Simulation summary

In [No. 139] (bct, sheared along [100] on (011), all other stress components zero) was studied in DFT-r2SCAN (remark: this method missed its lab check; in r2SCAN the structure is unstable, or nearly so, even before it's strained; so low a stress is rough, and there may be a later peak; the functionals may not fail in the same way; earlier instabilities weren't tested), where its normalized ideal shear strength τ_max/G equals 0.049.